compound & system & functional & remark & estimated outward kinetic energy of the ejected HfBr₃O after a recoil of 31.95 eV [eV] & estimated outward kinetic energy of the ejected HfBr₃O after a recoil of 33.71 eV [eV] \\
\hline
m-HfO₂(1̄11) (bare, then O exchanged for 2 Br, 3.1/nm²) & recoil ejection of HfBr2 from the surface, outward normal recoil on the HfBr₂ moiety as a whole, bridging ligands shared with neighbours included, surface coordination 4 Hf-O/3 Br-Hf, Hf 2.50 Å down from the highest atom, 1.31 nm² surface cell, 0 K & r2SCAN molecular dynamics & not checked against measurements & 3.03 & 3.87 \\